| formula | case | method | remark | result |
|---|---|---|---|---|
| [Zn(C2H8N2)(H2O)4]²⁺ complex in water | octahedral, singlet, ligand bound by 2 amine N; ligand, in any protonation state: ethylenediamine | B3LYP-D4/C-PCM with no outer waters | - | Zn–N(amine) bond length 2.126 Å; d_min(Zn–OH2) 2.161 Å; max. zinc–water bond length r(Zn–Ow) 2.194 Å |
| tBuNH2 adsorbed on amorphous HfO2 with 6.7 OH per nm² | coverage 0.84 per nm², intact | r2SCAN+rVV10 | one small patch, and a learned potential made the glass | E_def,surf 0.26 eV; distortion energy of the adsorbate, E_dist,ads 0.05 eV; ΔE_int of the deformed adsorbate and slab -1.69 eV; nonlocal correlation contribution to the adsorption energy (dispersion) -0.48 eV |
| He–Re pair (neutral atoms, isolated) | lowest electronic state found | scalar-relativistic r2SCAN | - | energy of the HOMO with the atoms 0.1 Å apart -5.15 eV; energy of the HOMO with the atoms 0.125 Å apart -5.13 eV; energy of the HOMO with the atoms 0.15 Å apart -5.12 eV; energy of the HOMO with the atoms 0.2 Å apart -5.02 eV; energy of the HOMO with the atoms 0.25 Å apart -5.01 eV; energy of the HOMO with the atoms 0.3 Å apart -4.99 eV |
| Sb-doped 4H-SiC (P6₃mc, 3.0×10²¹ cm⁻³, 6.25% of Si sites substituted) | periodic array of neutral dopants, site beside 4 C (quasi-cubic), at the undoped r2SCAN lattice, site symmetry 3m, no spin-orbit coupling | DFT-r2SCAN | not checked against measurements; another form is close in energy, and other methods may prefer it | number of conduction-band electrons per donor 1 |
| homogeneous gas reaction in which InF3 and BH3 swap ligands to yield InHF2 and BH2F | - | CCSD(T)//ωB97X-D3(BJ) | not checked against measurements; its basis overbinds saddles with such heavy atoms, so the barrier is probably too low | enthalpy of the singlet transition state for step 2 of 2 relative to the separated reactants at 298 K -126.7 kJ mol⁻¹ |
| SiH4 adsorbed on Si-terminated C54-TiSi2(111) precovered with 3.7 N(CH3)2 per nm² | 1.36 nm² cell | r2SCAN+rVV10//rev-vdW-DF2 | the same calculation in rev-vdW-DF2 missed its lab check on clean surfaces; an adsorbed state may be short-lived; it may split as it lands | E_ads (negative if bound) -0.23 eV |
| silicon | hydrogen–germanium defect pair (H_i–Ge_Si), net spin 1 μB at charge 0 and 0 μB at charge -1, in a metastable form at charge 0 | DD-r2SCAN + one-dimensional multiphonon theory with HSE06 coupling | one charge is never the lowest (negative U); from an extrapolated curve; other routes probably dominate; such values missed their lab check badly, and real capture can be far faster | direct nonradiative multiphonon electron capture cross section at room temperature, initial charge state 0 2.7e-22 cm² |
| (111) face of iridium with one silver atom incorporated substitutionally in its first atomic layer | - | RPBE on rescaled rev-vdW-DF2 geometries | the same calculation in rev-vdW-DF2 missed its lab check on pure metals | substitution energy of Ag for Ir relative to bulk Ag and bulk Ir 0.20 eV; seg. energy (ref. like site at depth 4.4 Å, negative favors this site) -1.42 eV |
| N(Al)3 dangling-bond defect near the Al0.25Ga0.75N(0001)/Al2O3 interface | 1.1 Å into the Al0.25Ga0.75N from interface 2, the N face, (000-1), of Al0.25Ga0.75N against Al2O3, total charge 0, reaction: N• + H2 → N-H + H | LC-ωPBE | one path at one site in one model; the start was held apart, and is no minimum; the H2 is bound to the site; the released atom ends up bonded, not free; a doubtful saddle; no saddle lies above both ends; not checked against measurements | ΔE‡ (forward) 0.00 eV |
| the gas-phase dissociative ionization e⁻ + SiF(OMe) → SiF⁺ + OCH3 + 2 e⁻ | - | ωB97M-V//ωB97X-D3(BJ) | not checked against measurements | Eth (thermochemical, 0 K) 12.16 eV |
| threefold-coordinated Si atom (Si_3≡Si•) near the interface of La-doped HfO2/SiO2 on Si(001) | 0.7 Å into the Si from interface 1, the upper (001) face of Si against SiO2 | TASK | one site in one model; the same calculation in HSE06 failed its lab check | thermodynamic transition level ε(0/-1) relative to the Si valence band maximum 0.74 eV |
| amorphous SiO2 with 4.1 OH groups/nm² | C atom (in a molecule with no bond to the surface; bonded to 3 H and N; one of 10 alike) of intact adsorbed Ta(NMe2)5, coverage 0.69 per nm² | PBEsol ΔSCF on r2SCAN+rVV10 geometries | its lab check passed, but had no case like this; one small patch, and a learned potential made the glass; the surface is metastable, as it has a lower form; at best metastable, as a reacted form is lower | carbon 1s ionisation energy referred to the adsorbate-free surface's vacuum level after calibration against a single measured line 290.49 eV |